DFT results

When N solute atom at the [1-10]-axis Σ3 symmetric tilt CSL boundary on the (112) plane of bcc Ta (minimum-energy interstitial configuration, one solute per 0.80 nm²) is calculated with r2SCAN (remark: this method missed its lab check), the E_seg vs. interstitial solute in bulk Ta (E_seg < 0: segregation favored) is -0.39 eV.
When a bilayer of PtSSe (S-Pt-Se from the bottom) on PtSSe (Se-Pt-S from the bottom) sliding from AcB CaB to AcB AbC stacking (site letters run upward through the stack, cations lowercase and anions uppercase) is calculated with r²SCAN+rVV10 (remark: not checked against measurements), the sliding energy barrier per unit area is 2.336 meV Å⁻², the ideal interlayer shear strength is 570 MPa, the 2D stiffness coefficient C11 of a single layer is 86.8 N/m and the 2D stiffness coefficient C12 of a single layer is 23.6 N/m.
We ran DD-PBE0 on HSE06 geometries on a pair made of La replacing Zr and N replacing O in baddeleyite (ZrO2) (charge -1, spin 1/2, on the O site with 4 Zr at a mean 2.21 Å, about C1 symmetry, nucleus: O with 4 Zr at 2.12 to 2.36 Å, 2.6 Å from the atom with the most spin) (remark: this charge is never the stable one) and found that its ¹⁷O hyperfine coupling (Axx + Ayy + Azz)/3 is -14.2 MHz, its ¹⁷O dipolar hyperfine coupling T (A∥ = a_iso + 2T) is -5.83 MHz, its CQ(¹⁷O) is -0.86 MHz and its integrated spin magnetization in the atom's Voronoi volume is 0.033 electrons.
When a Zn atom (bonded to 4 O at 1.96 to 2.04 Å) (the lower in coupling of 2 such) in amorphous In-Zn-O with In:Zn = 1:3 (non-defective cell, melt-quench realization 6) is calculated with r²SCAN with semicore states (remark: such values missed their lab check; a learned potential made the glass), the electric quadrupole interaction constant C_Q(⁶⁷Zn) is -19.9 MHz.
We ran RPBE//rev-vdW-DF2 on Cu(dmap)2 adsorbed on Al-terminated θ-CuAl2(001) (dmap: 1-dimethylamino-2-propoxide) (remark: the same calculation in rev-vdW-DF2 missed its lab check on binding energies; a bond is so stretched that an adsorbate may be little more than its pieces) and found that its ΔG_ads (harmonic approximation, 300 °C, 10 Pa) is -0.74 eV and its ΔG_ads (harmonic approximation, 400 °C, 10 Pa) is -0.43 eV.
When the gas-phase protolysis Rh(C2H4)2(acac) + N2H4 → Rh(NH2NH)(C2H4)2 + Hacac (Hacac: acetylacetone (enol), acac: acetylacetonate) is calculated with ωB97M-V//ωB97X-D3(BJ) (remark: this method missed its lab check on activation energies; the saddle lies below the separated products; a lower saddle may exist), the activation enthalpy at 298 K relative to the separated reactants on the singlet surface is 86.3 kJ mol⁻¹.
We ran finite-field PBEsol on those unreacted O-H bonds that were held in place (3 per cell) around the step O-H* + Si(nPr)Cl3 → O-Si(nPr)Cl2* + HCl on hydroxylated m-HfO2(-111) with 2.3 terminal and 2.3 bridging OH groups per nm² (slab model with a cell area of 1.3 nm²) (remark: not checked against measurements; each bond is taken as a local mode) and found that its sum of the infrared intensities of their stretching vibrations before the step, for light polarized along the surface normal is 62 km/mol.
When Si substituting for Cu at the coincidence interface of Al-terminated θ-CuAl2(001) with Ti(0001) (one solute atom per 1.08 nm², matched at 3:15 surface cells, rotated by 15°, Ti strained by 0.1% and -3.6%) is calculated with RPBE (remark: the same calculation in r2SCAN missed its lab check; an idealized interface, with no sites tried inside the Ti; the partner has distorted; the interface was relaxed in a higher electronic state; the conductor would break within itself first; the fracture surfaces are metastable), the free-surface minus interface segregation energy per solute atom (Rice-Wang, negative = embrittling), with the solute on the CuAl2 fracture surface is 1.08 eV.
We ran r²SCAN+rVV10 on layered hexagonal AlN co-doped with 8.33 cat% Mg and 8.33 cat% Hf, held flat (in-plane lattice fixed to that of wurtzite (0001) at -3% biaxial strain, one Al40Mg4Hf4N48 special quasirandom structure) and found that its V/N_cation is 19.19 Å³, its lattice constant ratio (c/a) is 1.523 and its mean in-plane stress (tensile positive) is -50.8 GPa.
When the reaction CH3OH* → CH3* + OH* on Ru(10-15) precovered with 8.9 O per nm² (1.35 nm² cell) is calculated with rev-vdW-DF2 (remark: the search may have missed a lower arrangement of the layer), the length of the breaking C-O bond in the transition state is 2.04 Å, the magnitude of the imaginary vibrational wavenumber at the saddle point, slab kept rigid is 502 cm⁻¹, the net atomic Bader charges summed over the adsorbate in the transition state is -0.06 e and the zero-point vibrational energy correction to the forward reaction barrier is -0.14 eV.
When Mo replacing Ga in beta-Ga2O3 in C2/m (tetrahedral Ga site, charge +1, 2 unpaired electrons, no free-carrier scattering, 1e20 defects/cm³, 300 K, relaxation-time approximation) is calculated with r²SCAN + T-matrix and Boltzmann transport (remark: this method missed its lab check on dopants that give free carriers; the defect's scattering is probably a little low; leaves out scattering by the defect's spin or reorientation), the frequency below which phonons carry 50% of the heat is 2.5 THz and the phonon mean free path Λ corresponding to a normalized cumulative thermal conductivity of 50% is 31 nm.
When the first transition state in the aqueous cleavage of the Si-O bond of Si(OH)3-OC(O)CH3 (a cluster model of deposited SiO2) by OH⁻ (3 further explicit waters, etchant at 1 mol/L, associative path; at this point: Si-O forms and 2 H transfers) is calculated with ωB97M-V/SMD//B3LYP-D4, the Wiberg bond index (WBI) for the Si-O bond to the departing group is 0.52, the net atomic charge of the silicon centre from intrinsic atomic orbitals is 1.87 e, the IAO partial charge of the leaving oxygen atom is -0.68 e and the Si-O Wiberg bond order (forming bond) is 0.28.
We ran rev-vdW-DF2 on the band of the Zr-O stretch of O bonded to two Zn and Zr (one mode per cell) at the reacting site before the step O-ZrCl3* + H2O → O-ZrCl2(OH)* + HCl (earlier: ZrCl4 binds at O-H and loses Cl as HCl) on amorphous InGaZnO4 with 6.9 OH per nm² (1.2 nm² cell) (remark: such values missed their lab check in r2SCAN+rVV10; one small patch, and a learned potential made the glass; other bonds also changed, which the equation doesn't show) and found that its harmonic wavenumber is 673 cm⁻¹.
When N on O's site in alpha-quartz GeO2 in P3121 (net spin 1 μB at charge 0 and 0 μB at charge -1) is calculated with r²SCAN + one-dimensional multiphonon theory with HSE06 coupling (remark: other routes probably dominate; such values missed their lab check badly, and real capture can be far faster), the electron capture cross-section σn at 300 K via direct multiphonon emission, defect charge q = 0 before capture is 5.9e-18 cm².
We ran r²SCAN+rVV10 on the reaction Al-O + CH3OH → Al-OCH3 + H-O of one molecule with one Al-O bond in amorphous LaAlO3 (at the bond with the lowest transition state found) (remark: barely checked against measurements; a learned potential made the glass; probably about 0.2 eV too low, to judge by coupled cluster on molecules; the search is unsure in glasses with a metal; the molecule may have easier ways to react; the attacked bond doesn't fully break) and found that its energy barrier relative to the most stable pre-reaction complex at the bond is 0.41 eV.
When perovskite-phase PbTiO3 ((111) film at +2% biaxial strain, space group Cm, pseudocubic axes a ≤ b ≤ c) is calculated with PBEsol (remark: not checked against measurements), the mean polar displacement Δ_Ti along a is 0.092 Å, the b component of the average Ti polar displacement is 0.092 Å and the mean Ti polar displacement along the c axis is 0.269 Å.